First-principles data

Hf3C2N (space group Immm), (010) surface, 6.8 Å film / PBEsol / vacuum work function: 3.23 eV
S1 Se1 Zn2 (space group Cm), (010) face, 5.8 Å thick film / MACE-MPA-0 (machine-learned potential) / surface energy γ: 0.33 J m⁻²
O2 Sn1 (space group P3_121), (0001) face, 10.4 Å thick film / r2SCAN (remark: doubtful: it includes the strain energy of another functional's geometry) / surface energy γ: 0.71 J m⁻²
Pt2GeSi (space group Pmn21), (100) surface, 3.6 Å film / PBEsol (remark: doubtful) / vacuum work function: 4.94 eV
Hf2 Se4 Te2 Zr1 (space group C2/m), Sb dopant on a Se site (next to 2 Hf and 1 Zr), dopant: Sb, 8.33% / PBE+D3(BJ) / average DOS within approximately ±0.4 eV of the Fermi level: 0.283 states/eV per atom
Ga1 Sb1 Se2 Te1 (space group R3m), isolated sheet, 1 layer thick / PBE+D3(BJ) / energy of cleavage: 0.47 J m⁻²
Mo1 Nb1 Te4 (space group P-6m2) / rVV10 / average DOS within approximately ±0.4 eV of the Fermi level: 0.469 states/eV per atom
AgCo3 (space group Pm-3m), (111) surface, 6.4 Å film / PBE / magnetic moment per atom: 1.34 Bohr magnetons per atom
C2 Nb1 Si1 (space group P6_3mc), (10-10) face, 5.5 Å thick film / PBE / vacuum work function: 3.60 eV
N2 Ta1 W1 (space group Pmm2) / PW91 / average DOS within approximately ±0.4 eV of the Fermi level: 0.382 states/eV per atom
As2 Ga1 In2 Sb1 (space group Imm2), (010) face, 19.6 Å thick film / HSE03 / calculated energy band gap: 0.66 eV
Cd1 Pb1 S1 Se1 (space group R3m) / PBE / a: 4.139 Å / c-axis lattice parameter: 20.28 Å
ScBiSb2Te6 (space group Cm), sheet, 2 layers / LDA (remark: doubtful) / VBM depth below vacuum: 5.72 eV
GaSc5N6 (space group P-6m2), neutral Sc vacancy (site 2 of 3), 36-atom cell / PBEsol / calculated largest energy gap near the Fermi level: 1.436 eV / calculated energy gap between occupied and unoccupied states: 0.000 eV
O6 Sb1 Sr2 V1 (space group Amm2) / HSEsol / maximum local spin moment: 0.596 Bohr magnetons
SrFe4Sb12 (space group Im-3) / revPBE / maximum local spin moment: 0.678 Bohr magnetons